| formula | symmetry | system | theory | remark | result |
|---|---|---|---|---|---|
| β-Ga2O3 (010) surface without adsorbates | - | N atom (in C6H16NSi; bonded to 2 C and Si, and to Ga of the surface) of reacted SiH3(NiPr2) (split into C6H16NSi (on Ga and O) and H (on Ga)), coverage 0.73 per nm² | PBEsol ΔSCF on r²SCAN+rVV10 geometries | its lab check passed, but had no case like this; the surface is metastable, as it has a lower form; other products may be lower | N 1s BE (vs. E_vac of the adsorbate-free surface, one-point calibration to experiment) 404.63 eV |
| amorphous InGaO_x (In/Ga = 3/1) | - | O atom (bonded to 3 In and 1 Ga; 2.69 Å from the defect) at an O vacancy (charge 0; the missing O was bonded to 3 In and 1 Ga; nearest metals In at 1.7 Å, In at 2.0 Å, Ga at 2.4 Å, In at 2.7 Å and In at 3.6 Å) | LAK on r²SCAN geometries | such values missed their lab check; a learned potential made the glass | ¹⁷O quadrupole coupling C_Q (eQV_zz/h) 4.20 MHz |
| niobium subnitride | P-31m | In diffusion by exchange with a vacancy, on Nb's site, paired with a vacancy of Nb | optB86b-vdW on r²SCAN geometries | not checked against measurements; activation energies built on it missed their lab check | Em in the (001) plane 3.29 eV; upper bound on the 3D migration barrier 3.68 eV; highest saddle-point energy for solute jumps, relative to the most stable solute–vacancy pair 0.88 eV |
| O vacancy with added H near the amorphous La2O3/amorphous SiO2 interface | - | 0.5 Å into the amorphous La2O3 from interface 1 | TASK | one site in one model; includes a wider rearrangement of the stack; the same calculation in HSE06 missed its lab check | E(+1/-1) − EV, with EV of amorphous La2O3 3.52 eV |
| ferroelectric orthorhombic hafnium(IV) oxide | - | nearest-neighbor N(O)–Si(Hf) pair, charge -1, at a 4-fold site of O, C1 symmetry, local vibrational mode: the 3rd highest of 3 | RPBE at r²SCAN's lattice | its lab check passed, but had no case like this; the structure may be metastable in r2SCAN; may lie within the host's longitudinal optical band | harmonic frequency ω 774 1/cm |
| an As dangling bond (backed by two Ga and one Al) near the interface of Al2O3 on As-terminated GaAs(001) | - | 1.0 Å into the GaAs from interface 2, the lower As-terminated (001) face of GaAs against Al2O3, total charge -1, reaction: As-H + H in a bond of the channel → bare As + H2 | r²SCAN | one path at one site in one model; a route with other bond changes is lower; the bonds that change differ from those named; only H's modes are counted; not checked against measurements | zero-point energy of the transition state minus that of the reactant state, with hydrogen -0.090 eV; zero-point energy contribution to the forward reaction barrier for deuterium -0.064 eV; zero-point vibrational energy correction to the reverse activation barrier, ordinary hydrogen (¹H) -0.087 eV; ZPE correction to the reverse activation energy (D) -0.061 eV; zero-point energy correction to the reaction energy, with hydrogen -0.003 eV; change in reaction energy due to zero-point energy, deuterated -0.002 eV |
| bare (111)-oriented palladium surface | - | ordered monolayer of the carboxylic acid C19H38O2 (R-COOH → RCOO* + ½ H2, R = octadecyl), 4.36 molecules per nm², 2 per cell | rev-vdW-DF2 | r2SCAN+rVV10's magnetism here may be an artefact | count of tail torsion angles in the gauche state 0 per cell; average number of bonds between adsorbate and surface, Nb 2 per molecule; mean bond length between adsorbate O and surface Pd 2.10 Å |
| reaction Rh(CH2CHCH2)(CO)2* → Rh(CH2CHCH2)(CO)* + CO* on Al/Rh-terminated RhAl(110) precovered with 2.0 CH2CHCH2 per nm² | - | 1.01 nm² cell | harmonic transition-state theory on RPBE//rev-vdW-DF2 | may be too fast, as any rise to the separated fragments isn't counted | log10(k1/s⁻¹), forward step, T = 200 °C 12.8; log10(k1/s⁻¹), forward step, T = 300 °C 12.9; log10(k1/s⁻¹), forward step, T = 400 °C 13.0; common logarithm of the reaction probability per surface collision from the gas phase at 300 °C, layer blocking not included -1.1 |
| amorphous indium gallium zinc oxide with an atomic ratio of In:Ga:Zn = 1:3:6 | - | Ga atom (with a share of the trapped electrons; neighbours O at 1.86, 1.90, 1.99 and 2.11 Å; nearest metal In at 2.65 Å; 3.57 Å from the defect) at interstitial H (charge -1; as a hydroxyl; nearest metals Zn at 2.6 Å, Zn at 2.6 Å, Zn at 2.6 Å, Ga at 2.7 Å and Zn at 2.7 Å) | LAK on r²SCAN geometries | such values missed their lab check; a learned potential made the glass; metals trap two of the electrons, and in HSE06 such forms are almost never as stable as charge +1; includes a lasting rearrangement of the glass | ⁷¹Ga C_Q 11.3 MHz; EFG asymmetry parameter η 0.74 |
| gallium mononitride | - | nearest-neighbor Sc(Ga)–N(i) pair, charge +1, spin 1, about Cs symmetry, nucleus: Ga with 4 N at 1.92 to 1.96 Å, 4.51 Å from the atom with the most spin, mean of 2 alike | HSE | the isotropic part lacks core polarization | ⁶⁹Ga principal hyperfine coupling constant (smallest in magnitude) 4.91 MHz; ⁶⁹Ga A-tensor eigenvalue of intermediate magnitude 5.13 MHz; ⁶⁹Ga principal hyperfine coupling constant (largest in magnitude) 7.76 MHz |
| cubic La2O3 | Ia-3 | Al on La's site, on the 24d site with 6 O neighbours at a mean 2.45 Å | DD-RSH-CAM | a further charge may be stable | lower end of the stable charge-state range -2 e |
| a Si dangling bond (backed by two O and one Ge) near the interface of SiO2 on Ge(001) | - | 1.1 Å into the amorphous SiO2 from interface 2, total charge 0, reaction: Si• + NH3 → Si-NH2 + H | LC-ωPBE | one path at one site in one model; the bonds that change differ from those named; the released atom ends up bonded, not free; an end point may not be fully relaxed; more than one step, with one saddle converged; the path dips below its end; the products have a lower arrangement; not checked against measurements | energy of the transition state relative to the final state 0.48 eV |
| Ca-substituted wurtzite ZnS (4.17% cation-site substitution) | - | stress-free, one quasi-random Zn46Ca2S48 cell | DFT-LDA | not checked against measurements | clamped static relative permittivity perpendicular to the c axis 8.52; static dielectric constant along c at fixed strain 9.08; electronic dielectric constant in the basal plane 6.02; high-frequency dielectric constant parallel to the c axis 6.14 |
| cubic yttrium sesquioxide | Ia-3 | nearest-neighbor Hf(Y)–O(i) pair, charge -2, C1 symmetry, local vibrational mode: the 2nd highest of 3 | RPBE at r²SCAN's lattice | its lab check passed, but had no case like this; may lie within the host's longitudinal optical band | harmonic frequency ω 629 1/cm |
| layered hexagonal (held flat) GaN with P on 2.08% of the anion sites | - | stress-free, Ga48PN47 cell | r²SCAN+rVV10 | the same calculation in HSE06 missed its lab check | calculated band gap (counting any defect levels) 1.80 eV |
| Si vacancy near the interface of a SiO2 layer on 4H-SiC(1-100) | - | 2.8 Å into the 4H-SiC from interface 1, at a site bonded to 4 C | HSE | one site in one model; the defect moves or rebonds away from this site; this method missed its lab check | U_eff (q = +1) 0.91 eV; U_eff (q = 0) -0.14 eV; U_eff (q = -1) 0.35 eV |